We ran r2SCAN+D4 on the hexagonal VZn2 (0001) surface (P6/mmm) and found that its E_surf is 1.82 J/m^2.
When orthorhombic V2Pd4Cu (Immm) is calculated with DFT-r2SCAN, the ΔH_f is -0.26 eV/atom.
We ran r2SCAN+rVV10 on InGeSb (P3) and found that its volume is 30.5 A^3/atom.
When orthorhombic CaAgSb (Pnma) is calculated with the RPA on formation and cohesion (on r2SCAN's orbitals), the E_f (RPA) is -0.76 eV/atom and the atomisation energy per atom within the random phase approximation (RPA) is 3.10 eV/atom.
Experimentally, Cs2S (Pnma) has a density of 4.19 g/cm³ (direct density measurement) and a cohesive energy of 191 kcal/mol, or 2.76 eV per atom (298 K). When cubic Cs2S (Fm-3m) is calculated with DFT-r2SCAN, the mass per unit volume is 3.64 g/cc, the E_hull (compound itself excluded from the hull) is -160 meV per atom and the cohesive energy E_c is 2.67 eV/atom.
We ran DFT-r2SCAN on monoclinic GeMoO4 (P2_1/c) and found that its computed smallest direct band-gap energy E_g,dir is 0.93 eV.
When monoclinic GaSnSbSe5 (C2/m) (spin-paired calculation) is calculated with r2SCAN+rVV10, the volume is 27.9 A^3/atom.
We ran DFT-r2SCAN on orthorhombic Eu3Dy2Si3 (Fmm2) (remark: 4f moments left out) and found that its net magnetization is 2.86 μB per atom.